DFT results

We ran LAK on r²SCAN geometries on a Ga atom (bonded to 5 O; 2.79 Å from the defect) at an O vacancy holding one H (charge +1; as H on metal; the missing O was bonded to 1 In, 1 Ga and 1 Zn; nearest metals Ga at 2.0 Å, In at 2.3 Å, Zn at 2.5 Å, Ga at 2.8 Å and Ga at 3.2 Å) in a-InGaZnO4 (remark: such values missed their lab check; a learned potential made the glass) and found that its ⁷¹Ga C_Q is 17.8 MHz.